Crystal & Case & Theory & Remark & Intrinsic activation energy of the surface step, from the adsorbed reactant [eV] & E$_{TS}$ − E(gas-phase reactant) [eV] \\
\hline
reaction AlH2(Me-amd)* → AlH2* + Me-amd* on Al/Cu-terminated θ-CuAl2(101) & Me-amd: N,N'-dimethylacetamidinate & r2SCAN+rVV10//rev-vdW-DF2 & the same calculation in rev-vdW-DF2 missed its lab check; the top lies below the separated reactants or products & 0.35 & -1.53 \\